We ran r²SCAN+rVV10 on Sr<sub>3</sub>Hf<sub>2</sub>TiPt<sub>6</sub> (space group Cmmm, No. 65) (remark: doubtful: it includes the strain energy of another functional's geometry) and found that its energy of mixing from SrHfPt2 and SrTiPt2 in the P4/mmm structure is 3.648 meV/atom. When Sr<sub>3</sub>HfTi<sub>2</sub>Pt<sub>6</sub> (space group Cmmm, No. 65) is calculated with AM05 (remark: doubtful: it includes the strain energy of another functional's geometry), the energy of mixing from SrHfPt2 and SrTiPt2 in the P4/mmm structure is 4.526 meV/atom.